Simulation summary

Formula	Symmetry	System	Functional	Density of states within about 0.2 eV of the Fermi level [states/eV per atom]	Mean in-plane stress, positive in tension [GPa]
SrCaPd2Al4Si2	C2	+2.4% biaxial strain in the (100) plane	r²SCAN	0.261	3.342